Computed values

PBEsol on r2SCAN geometries predicts that Y migration by the vacancy mechanism in RuSi in Pm-3m (on Si's site, paired with a vacancy of Si) (remark: the same calculation in r2SCAN missed its lab check) has a Q at fixed vacancy concentration of 2.56 eV.
PBEsol on r2SCAN geometries gives Ir diffusing by the vacancy mechanism in titanium disilicide in Fddd (on Ti's site, paired with a vacancy of Ti, axes a < b < c) (remark: the same calculation in r2SCAN missed its lab check; an upper bound) a Q at fixed vacancy concentration of 3.80 eV.
DFT (r2SCAN) gives Au diffusing by the vacancy mechanism in diniobium nitride in P-31m (on Nb's site, paired with a vacancy of Nb) (remark: this method missed its lab check) a Q at fixed vacancy concentration of 2.91 eV.
DFT (r2SCAN) gives Li diffusing by the vacancy mechanism in rhodium aluminide in Pm-3m (on Al's site, paired with a vacancy of Al) (remark: this method missed its lab check; may not be converged with the cell's size) a Q at fixed vacancy concentration of 2.49 eV.
DFT (r2SCAN) predicts that Ge diffusing by the vacancy mechanism in niobium trialuminide in I4/mmm (on Al's site, paired with a vacancy of Al) (remark: this method missed its lab check) has a Q at fixed vacancy concentration of 0.85 eV.
DFT (r2SCAN) gives Pd diffusing by the vacancy mechanism in molybdenum mononitride in Pnma (on Mo's site, paired with a vacancy of Mo, axes b < c < a) (remark: this method missed its lab check; the perfect host can distort, which makes this less sure; a structure wasn't relaxed in its final electronic state) a Q at fixed vacancy concentration of 2.19 eV.
optB86b-vdW on r2SCAN geometries predicts that Be diffusing by the vacancy mechanism in niobium diboride in P6/mmm (on Nb's site, paired with a vacancy of Nb) (remark: the same calculation in r2SCAN missed its lab check) has a Q at fixed vacancy concentration of 4.73 eV.
DFT (r2SCAN) gives vacancy-assisted diffusion of substitutional Ge on Ti sites in Ti2CN in I41/amd (an ordered alloy) (remark: this method missed its lab check) a Q at fixed vacancy concentration of 3.61 eV.